Task: estimate the LAK on r²SCAN geometries result for a Ga atom (bonded to 4 O; 3.42 Å from the defect) at an O vacancy (charge +2; the missing O was bonded to 3 Ga; nearest metals Ga at 1.6 Å, Ga at 2.3 Å, Ga at 3.0 Å, Ga at 3.2 Å and Ga at 3.3 Å) in amorphous phase of In-Ga-Zn-O with 1:4:1 cation stoichiometry (remark: such values missed their lab check; a learned potential made the glass; includes a lasting rearrangement of the glass).
Answer: C_Q (e²qQ/h) of ⁷¹Ga 21.5 MHz

Q: What does LAK on r²SCAN geometries give for a Ga atom (bonded to 5 O; to 4 O without the defect; 3.57 Å from the defect) at interstitial H (charge -1; as a hydroxyl; nearest metals Ga at 2.2 Å, Zn at 2.5 Å, Ga at 2.5 Å, Ga at 2.7 Å and Ga at 3.1 Å) in non-crystalline Ga-Zn oxide of metal composition Ga:Zn = 5:1 (remark: such values missed their lab check; a learned potential made the glass; metals trap two of the electrons; includes a lasting rearrangement of the glass)?
A: The C_Q (e²qQ/h) of ⁷¹Ga is -9.4 MHz.

Q: What does r²SCAN give for a Ga atom (bonded to 4 O; 3.50 Å from the defect) at interstitial H (charge -1; as a hydroxyl; nearest metals Ga at 2.5 Å, Zn at 2.5 Å, Zn at 2.5 Å, Ga at 3.0 Å and Ga at 3.0 Å) in amorphous Ga-Zn oxide (Ga:Zn = 2:1) (remark: such values missed their lab check; a learned potential made the glass; metals trap two of the electrons; includes a lasting rearrangement of the glass)?
A: The C_Q (e²qQ/h) of ⁷¹Ga is -12.5 MHz and the EFG asymmetry parameter η is 0.67.

Q: What does LAK on r²SCAN geometries give for a Ga atom (with a share of the trapped electrons; neighbours O at 1.89, 2.05 and 2.08 Å; H at 2.08 Å; nearest metal Ga at 2.77 Å; 1.44 Å from the defect) at an O vacancy holding one H (charge -1; as H on metal; the missing O was bonded to 4 Ga; nearest metals Ga at 1.4 Å, Ga at 1.8 Å, Ga at 2.3 Å, Ga at 2.5 Å and Ga at 3.3 Å) in non-crystalline In-Ga oxide of metal composition In:Ga = 1:5 (remark: such values missed their lab check; a learned potential made the glass; it may ionize in a larger cell; metals trap two of the electrons, and in HSE06 such forms are almost never as stable as charge +1)?
A: The C_Q (e²qQ/h) of ⁷¹Ga is -29.4 MHz and the EFG asymmetry parameter η is 0.76.

Task: estimate the HSE06 on r²SCAN geometries result for a Ga atom (bonded to 4 O; 3.38 Å from the defect) at an O vacancy (charge +2; the missing O was bonded to 1 In and 2 Ga; nearest metals Ga at 2.1 Å, Ga at 2.4 Å, Ga at 2.8 Å, In at 3.2 Å and Ga at 3.4 Å) in non-crystalline In-Ga oxide of metal composition In:Ga = 1:2 (remark: such values missed their lab check; a learned potential made the glass; includes a lasting rearrangement of the glass).
Answer: C_Q (e²qQ/h) of ⁷¹Ga 19.6 MHz

Task: estimate the LAK on r²SCAN geometries result for a Ga atom (bonded to 4 O; 3.76 Å from the defect) at an O vacancy (charge +2; the missing O was bonded to 1 In, 1 Ga and 1 Zn; nearest metals Zn at 1.7 Å, Ga at 1.9 Å, In at 2.3 Å, Ga at 3.5 Å and Ga at 3.8 Å) in amorphous In-Ga-Zn oxide (In:Ga:Zn = 2:3:1) (remark: such values missed their lab check; a learned potential made the glass).
Answer: C_Q (e²qQ/h) of ⁷¹Ga -14.2 MHz

Q: What does r²SCAN give for a Ga atom (bonded to 4 O at 1.83 to 1.86 Å) in amorphous Ga-Zn oxide (Ga:Zn = 1:1) (defect-free, quenched sample 7) (remark: such values missed their lab check; a learned potential made the glass)?
A: The C_Q (e²qQ/h) of ⁷¹Ga is -8.0 MHz and the EFG asymmetry parameter η is 0.57.

Q: What does r²SCAN give for a Ga atom (neighbours O at 1.84, 1.85, 1.90 and 1.92 Å; nearest metal Ga at 2.95 Å; 1.72 Å from the defect) at an O vacancy (charge +2; the missing O was bonded to 3 Ga; nearest metals Ga at 1.7 Å, Ga at 2.1 Å, Ga at 2.8 Å, Ga at 3.1 Å and Ga at 3.6 Å) in Ga2O3 in the amorphous state (remark: such values missed their lab check; a learned potential made the glass; includes a lasting rearrangement of the glass)?
A: The C_Q (e²qQ/h) of ⁷¹Ga is 17.5 MHz and the EFG asymmetry parameter η is 0.71.